First-principles data

With ωB97M-V//ωB97X-D3(BJ), we obtain for gaseous MoHCl4 (name: tetrachlorohydridomolybdenum) (remark: not checked against measurements) a vertical ionization potential of 9.04 eV, an ionization energy (adiabatic, cation rearranged) of 8.07 eV, an electron affinity (vertical) of 2.98 eV, an AEA of 3.69 eV and a first VDE of the corresponding monoanion of 4.10 eV.
With HSE06 ΔSCF on r2SCAN+rVV10 geometries, we obtain for a C atom (in C12H15Hf; bonded to 3 C and Hf; one of 2 alike) of the adsorbed product of the step O-Hf(MeCp)2(OMe)* → O-HfH(MeCp)2* + H2C=O (earlier: Hf(MeCp)2Me(OMe) binds at O-H and loses Me as CH4) on α-cristobalite SiO2(101) slab with single (Q3) silanols at a coverage of 4.9 nm⁻² (adsorbed at an areal density of 0.61/nm²) (remark: not checked against measurements; the product may have lower forms) a core-level C 1s binding-energy shift (relative to C bonded to 3 C and Hf in gaseous Hf(MeCp)2Me(OMe)) of 0.57 eV.
With ωB97M-V//ωB97X-D3(BJ), we obtain for gas-phase dissociative attachment (e + GeF(NH2)2 → NH2 + GeF(NH2)⁻) (remark: not checked against measurements) a 0 K thermochemical limit for the reaction of 1.21 eV.
With PBE0-D3(BJ) on r2SCAN+rVV10 geometries, we obtain for one H2 molecule in HfSiO4 in non-crystalline form (deepest energy well in a single cell, centered 2.56 Å from the closest atom of the undisturbed matrix, with a closest contact of 2.45 Å between H and O) (remark: not checked against measurements; a learned potential made the glass) an E_sol (vs. free gas, < 0 if bound) of -0.30 eV.
Calculations on wurtzite GaN with Be on 12.5% of the cation sites and Hf on 12.5% of the cation sites (stress-free, one quasi-random Ga36Be6Hf6N48 cell) with r2SCAN+rVV10 (remark: this method missed its lab check) yield a high-frequency dielectric constant perpendicular to the c axis of 5.64 and a high-frequency dielectric constant parallel to the c axis of 5.86.
With RPBE ΔSCF on r2SCAN+rVV10 geometries, we obtain for a Si atom (in Cl2Si2; bonded to Cl and Si, and to 2 Si and 2 Ti of the surface; one of 2 alike) of reacted Si2Cl6 (split into Cl2Si2 (on Si and Ti), 3 × Cl (on Ti) and Cl (on Si and Ti)) on bare C54-TiSi2(001) (coverage 0.64 per nm²) (remark: its lab check passed, but had no case like this; the thin slab distorts; the surface is metastable, as it has a lower form; other products may be lower) a BE(Si 2p3/2) relative to the Fermi edge with single-line experimental calibration of 99.81 eV and a silicon 2p3/2 core-electron binding energy shift (ΔCEBE) from the same level in the substrate of 0.73 eV.
With transition-state theory on rev-vdW-DF2//r2SCAN+rVV10, we obtain for the reaction C4H7O* + H2O → butanal + OH* at a full inhibitor layer of butanal (bound by butanal → C4H7O* + ½ H2; 4.0 per nm²) on bare tungsten(110) (surface cell area 1.48 nm², p = 10 Pa) (remark: r2SCAN+rVV10 missed its lab check on layers' densities and losses; a higher saddle may lie on the way) a kB T² d ln k/dT for the reaction from the adsorbed state at 250 °C of 1.33 eV, a common logarithm of the forward reaction rate coefficient (per second, from the adsorbed state) at 250 °C of 0.2, a decadic logarithm of the reverse reaction rate constant, k in s⁻¹, at 250 °C of 4.3 and a log10 of the reaction probability per surface collision at 250 °C of -11.9.
Calculations on the gas-phase ion-pair formation e⁻ + ScEtCl2 → ScEtCl⁺ (rearranged) + Cl⁻ + e⁻ with r2SCAN-D4//ωB97X-D3(BJ) (remark: not checked against measurements) yield a 0 K thermochemical limit for the reaction of 7.91 eV.
Calculations on an S atom (in SH; bonded to H, and to Zn of the surface; accepting 2 H bonds from O, donating an H bond to O) of reacted H2S (split into SH (on Zn) and H (on O)) on a-InGaZnO4 functionalized with OH at 6.9 groups/nm² (adsorbed at an areal density of 0.86/nm²) with r2SCAN on r2SCAN+rVV10 geometries (remark: one small patch, and a learned potential made the glass; the surface is metastable, as it has a lower form; other products may be lower) yield a ground-state q_Bader(S) of -0.52 e, a net Bader charge of the core-ionized sulfur atom, core-hole charge included of -0.32 e and an adsorbate Bader electron gain in the core-hole state (overstates charge transfer) of 0.38.
Calculations on p-toluidine adsorbed on clean TiN(100) surface (supercell area of 1.16 nm²) with r2SCAN+rVV10 yield a shortest nitrogen–titanium distance, from the molecule to the surface of 2.37 Å and a net Bader charge of the adsorbed molecule of -0.09 e.
With r2SCAN+rVV10, we obtain for a tetragonal P4mm KNbO3(001) slab between two VN(001) contacts held at the same potential (17 cation planes thick, ending in NbO2, rock-salt VN strained to fit the film, abrupt single-domain model) (remark: not checked against measurements; carriers spilled into the film in r2SCAN+rVV10, so barriers and fields reflect a pinned band edge, not the interface) a zero-field polarization Pz of the local structure in the middle of the film of 35.3 μC/cm².
Calculations on the reaction C6H15OSi* + H* → C6H16OSi at a full inhibitor layer of butyl(dimethylamino)dimethylsilane (bound by SiMe2(nBu)(NMe2) + H* → SiC6H15* + C2H7N; 2.5 per nm²) on amorphous HfO2 with 6.7 OH per 100 Å² of surface (supercell area of 1.19 nm²) with transition-state theory on HSE06-D3(BJ)//r2SCAN+rVV10 (remark: r2SCAN+rVV10 missed its lab check on layers' densities and losses; crowded by its periodic images; one patch of a glass that a learned potential made; other bonds change too; the loss may only thin the layer) yield a log₁₀ of the net reaction rate per surface site (s⁻¹) at 150 °C, side reactions ignored of -0.5, a log₁₀ of the net reaction rate per surface site (s⁻¹) at 250 °C, side reactions ignored of 3.6, a log₁₀ of the net reaction rate per surface site (s⁻¹) at 350 °C, side reactions ignored of 6.3 and a log₁₀ of the net reaction rate per surface site (s⁻¹) at 450 °C, side reactions ignored of 8.3.
With LAK + Landauer transport, we obtain for Si at the Σ5 (310)[001] symmetric tilt boundary in body-centred cubic Mo (on Mo sites, solute coverage 3.19 atoms/nm²) (remark: the same calculation in r2SCAN missed its lab check on pure metals' clean boundaries; the solute changed the boundary's structure) an impurity-induced excess boundary resistance (resistance × area) of 0.358 fΩ m², a resistance-area product of 1.06 fΩ m², an average electron reflection coefficient of 55.7 % and a Landauer conductance per unit area of 0.5248 ×10¹⁵ S/m².
With scalar-relativistic r2SCAN, we obtain for a free pair of neutral krypton and osmium atoms (lowest-energy electronic state found) a HOMO eigenvalue at an interatomic distance of 0.35 Å of -3.35 eV, a HOMO eigenvalue at an interatomic distance of 0.4 Å of -4.95 eV, a HOMO eigenvalue at an interatomic distance of 0.45 Å of -5.93 eV, a HOMO eigenvalue at an interatomic distance of 0.5 Å of -5.91 eV, a HOMO eigenvalue at an interatomic distance of 0.6 Å of -5.75 eV and a HOMO eigenvalue at an interatomic distance of 0.7 Å of -5.74 eV.
Calculations on isolated Ag atom on defective free-standing ML 1H-MoSe2 (one V_Se, upper Se sublayer) (TS for passing through the sheet) with r2SCAN+rVV10 yield a distortion energy of the sheet of 4.65 eV.
Calculations on a freestanding 6-cation-layer (100) slab cleaved from bulk C2/m β-Ga2O3 (hkl for a 12.2 × 3.0 × 5.8 Å cell, 2×1 in-plane cell, +1 H2O per face per 35 Å²) with r2SCAN on r2SCAN+rVV10 geometries (remark: not checked against measurements; sensitive to the arrangement of H) yield a vacuum-level difference ΔE_vac between the two sides (absolute value) of 0.01 eV.
With HSE06, we obtain for a near-interface O vacancy with Cl incorporated in an amorphous Al2O3/bixbyite In2O3(001) stack (0.1 Å deep in a-Al2O3, measured from interface 1) (remark: one site in one model; a nearby site is lower; a lower state of another sort isn't counted; a lower structure may be missing; not checked against measurements) a binding energy relative to an isolated Cl atom (positive when bound) with the Fermi level at the valence band maximum of bixbyite In2O3 of -0.57 eV, a binding energy relative to an isolated Cl atom with the Fermi level at midgap of bixbyite In2O3 (positive = bound) of 0.73 eV and a Cl binding energy Eb (free-atom reference, positive if bound, EF at the bixbyite In2O3 CBM) of 2.03 eV.
With transition-state theory on HSE06-D3(BJ)//r2SCAN+rVV10, we obtain for the reaction Hf(NMe2)4 → Hf(NMe2)3* + NMe2* (Hf(NMe2)4 = tetrakis(dimethylamido)hafnium) at a full inhibitor layer of butanethiol (bound by BuSH + OH* → C4H9S* + H2O; 4.1 per nm²), less one molecule per cell, on amorphous MoO3 with an OH density of 4.1 nm⁻², as a model of native Mo oxide (surface cell area 1.46 nm², p = 10 Pa) (remark: not checked against measurements; from a constrained structure, not a true saddle; one patch of a glass that a learned potential made; with estimated vibrations) a common logarithm of the forward reaction rate coefficient (per second, from the adsorbed state) at 250 °C of 7.9.
Calculations on Si (Fd-3m) (tensile axis ∥ [100], all other σij = 0) with r2SCAN yield a lateral strain ε_lat parallel to [010] at 30% axial extension of -5.5 % and a lateral strain ε_lat parallel to [010] at 32.5% axial extension of -7.4 %.
Calculations on loss of Br⁻ from gaseous SbBr2⁻ to give SbBr with ωB97M-V//ωB97X-D3(BJ) (remark: not checked against measurements; a ground state's spin is unsure) yield an energy change on dissociation at 0 K of 1.31 eV.
With harmonic transition-state theory on r2SCAN+rVV10//rev-vdW-DF2, we obtain for the reaction SiF* + H* → HF* + Si* on Si-terminated Mo3Si(110) (remark: the same calculation in rev-vdW-DF2 missed its lab check on barriers) a log10(kf/s⁻¹) at 200 °C, per site at unit coverages of -6.6, a log10(kf/s⁻¹) at 300 °C, per site at unit coverages of -3.1, a log10(kf/s⁻¹) at 400 °C, per site at unit coverages of -0.6 and a log10 of the backward rate constant in site⁻¹ s⁻¹ at 300 °C and unit coverages of 4.8.
Calculations on the H_i-C_i associate in 4H-SiC (4H structure, net charge 0, Cs-symmetric geometry) with RPBE at r2SCAN's lattice yield a C–H bond length at the defect of 1.107 Å.
Calculations on wurtzite GaN co-doped with Zn (33.3% of cation sites) and Ta (16.7% of cation sites) (stress-free, Ga24Zn16Ta8N48 SQS supercell, one configuration, monodomain) with r2SCAN+rVV10 (remark: not checked against measurements) yield a stress-form piezoelectric constant (e33) of 1.41 C/m², a stress-form piezoelectric constant (e31) of -0.42 C/m², a stress-form piezoelectric constant (e15) of -0.19 C/m² and an e31,f of -1.02 C/m².
With LAK on r2SCAN geometries, we obtain for an O atom (bonded to 1 In and 3 Zn; 2.63 Å from the defect) at an O vacancy (charge +2; the missing O was bonded to 1 In and 3 Zn; nearest metals Zn at 2.0 Å, In at 2.3 Å, Zn at 2.4 Å, Zn at 2.5 Å and In at 3.6 Å) in a-In–Ga–Zn–O with cation ratio In:Ga:Zn = 5:1:6 (remark: such values missed their lab check; a learned potential made the glass) a C_Q (e²qQ/h) of ¹⁷O of -3.28 MHz.